Calculated properties

OH-terminated α-cristobalite SiO2(101) with 4.9 single Si-OH groups per nm², band of the Hf-O stretch of O bonded to C and Hf (2 modes per cell) at the reacting site after the step O-H* + Hf(OMe)4 → O-Hf(OMe)3* + MeOH, 1.6 nm² supercell; r²SCAN+rVV10 (remark: not checked against measurements; the product may have lower forms; less sure, as it couples to atoms that were held); infrared intensity I⊥ (per cell, field perpendicular to the surface plane) 28 km/mol
Si(100)-(2×1), with one H on each dimer atom, band of the twist of CH2 bonded to C and N (3 modes per cell) at the reacting site after the step Si-H* + Hf(NEtMe)4 → Si-Hf(NEtMe)3* + HNEtMe, 1.2 nm² cell; PBEsol (remark: not checked against measurements; the product may have lower forms; rough, from few k-points); in-plane IR intensity per cell (x + y) 32 km/mol